Calculated properties

1. Pd2Pt2GeSi3 in Pm, under uniaxial strain of -1.5% in the [001] direction: DFT (r2SCAN) lattice constant a 5.665 Å, lattice constant b 3.591 Å, lattice constant c 11.97 Å, density 10.36 g/cm³, mean distance to the nearest neighbour 2.440 Å, shortest distance from Pt to its first shell of neighbours 2.407 Å